Computed values

rhombohedral Cs<sub>2</sub>RbMn<sub>3</sub>Cl<sub>9</sub> (space group R-3m, rhombohedral) by r2SCAN+U+rVV10 -> energy separation to the next valence band of the same spin 0.00 eV
CsGdMnSe3 (space group Cmcm) by r2SCAN+rVV10 -> energy separation to the next valence band of the same spin 0.00 eV
tetragonal CaMnSi (space group P4/nmm, tetragonal) by DFT-r2SCAN -> energy separation to the next valence band of the same spin 0.00 eV
BaRuV2O8 (space group P-3) by DFT-r2SCAN -> energy separation to the next valence band of the same spin 0.56 eV
monoclinic Na<sub>3</sub>Ac<sub>2</sub>NpTe<sub>6</sub> (space group C2/m, monoclinic) by r2SCAN+rVV10 -> energy separation to the next valence band of the same spin 0.08 eV
RaFeAtO6 (space group P312) by r2SCAN+U -> energy separation to the next valence band of the same spin 0.05 eV
rhombohedral Rb<sub>3</sub>Tl<sub>3</sub>PuBr<sub>8</sub> (space group R-3m, rhombohedral) by r2SCAN+rVV10 -> energy separation to the next valence band of the same spin 0.00 eV
monoclinic C<sub>12</sub>H<sub>16</sub>Br<sub>2</sub>N<sub>4</sub>NiO<sub>4</sub> (space group P2<sub>1</sub>/c, monoclinic) by r2SCAN+rVV10 -> energy separation to the next valence band of the same spin 0.00 eV, energy separation between the spin-up and spin-down valence-band maxima 0.42 eV
orthorhombic K<sub>2</sub>NaPuO<sub>5</sub> (space group Immm, orthorhombic) by DFT-r2SCAN -> energy separation to the next valence band of the same spin 0.21 eV
Li₂MnH₅ (lithium manganese hydride) (space group Pmn2₁) by DFT-r2SCAN -> energy separation to the next valence band of the same spin 0.00 eV
LaRuF6 (space group Fm-3m) by DFT-r2SCAN -> energy separation to the next valence band of the same spin 0.00 eV
monoclinic Ba<sub>2</sub>SnIr<sub>3</sub>O<sub>12</sub> (space group C2, monoclinic) by DFT-r2SCAN -> energy separation to the next valence band of the same spin 0.00 eV
Pb2V5O12 (space group P2/c) by r2SCAN+U -> energy separation to the next valence band of the same spin 0.00 eV
CoPdTeO6 (space group P-31c) by r2SCAN+U -> energy separation to the next valence band of the same spin 0.01 eV
tetragonal BeMnGa<sub>4</sub>Se<sub>8</sub> (space group P-4, tetragonal) by DFT-r2SCAN -> energy separation to the next valence band of the same spin 0.00 eV
RbCrOsO6 (space group P312) by DFT-r2SCAN -> energy separation to the next valence band of the same spin 0.00 eV